Simulation summary

PBE+D3(BJ) run on Al2SeS in P-3m1, sheet, 3 layers finished: mean distance to the nearest neighbour = 2.383 Å, height between the outermost atoms = 20.83 Å, mean spacing of the layers = 8.007 Å
r²SCAN run on tetragonal lanthanum vanadate(110) slab, d_slab = 10.5 Å finished: mean distance to the nearest neighbour = 1.833 Å, distance between the film's outermost nuclei = 9.805 Å, shortest distance between two atoms = 1.693 Å
GGA-PBEsol run on B2 PdAl(110) slab, d_slab = 4.3 Å finished: mean distance to the nearest neighbour = 2.577 Å, distance between the film's outermost nuclei = 2.082 Å, shortest distance between two atoms = 2.577 Å
GGA-PBEsol run on Si2CGe(100) slab in Pmn2_1, #31, d_slab = 6.8 Å finished: mean distance to the nearest neighbour = 1.975 Å, distance between the film's outermost nuclei = 6.191 Å, shortest distance between two atoms = 1.804 Å
PBE+D3(BJ) run on SbGaSe2Te in R3m, #160, isolated sheet, N = 2 layers finished: mean distance to the nearest neighbour = 2.763 Å, height between the outermost atoms = 16.08 Å, mean spacing of the layers = 9.464 Å
GGA-PBE run on ordered Cd0.5Zn0.5(11-20) slab in P-6m2, #187, d_slab = 8.7 Å finished: mean distance to the nearest neighbour = 2.741 Å, distance between the film's outermost nuclei = 7.934 Å, shortest distance between two atoms = 2.615 Å
PBE+D3(BJ) run on AlInTe3 in Cm, #8, isolated sheet, N = 2 layers finished: mean distance to the nearest neighbour = 2.752 Å, height between the outermost atoms = 16.95 Å, mean spacing of the layers = 10.09 Å
GGA-PBE run on hexagonal close-packed ruthenium(11-20) slab, d_slab = 5.4 Å finished: mean distance to the nearest neighbour = 2.540 Å, distance between the film's outermost nuclei = 3.820 Å, shortest distance between two atoms = 2.520 Å
r²SCAN run on Pt4Se3STe4, isolated sheet finished: mean distance to the nearest neighbour = 2.558 Å, height between the outermost atoms = 2.749 Å, lattice constant a = 7.657 Å, mean distance from Se to its 3 nearest neighbours = 2.579 Å, mean distance from S to its 3 nearest neighbours = 2.479 Å
r2SCAN+D3(BJ) run on TaSTe in R3m, sheet, 2 layers finished: mean distance to the nearest neighbour = 2.577 Å, height between the outermost atoms = 9.925 Å, mean spacing of the layers = 6.581 Å
GGA-PBEsol run on dicalcium nitride (Ca2N), thin (11-20)-oriented layer, thickness of about 9 Å, with substitution of the outermost Ca by Ba finished: mean distance to the nearest neighbour = 2.345 Å, height between the outermost atoms = 7.744 Å, distance from a replaced site to the nearest atom of the rest of the film = 2.389 Å
GGA-PBE run on Al2In2AuCo(11-20) slab in R-3m, #166, d_slab = 8.4 Å finished: mean distance to the nearest neighbour = 2.505 Å, distance between the film's outermost nuclei = 6.509 Å, shortest distance between two atoms = 2.356 Å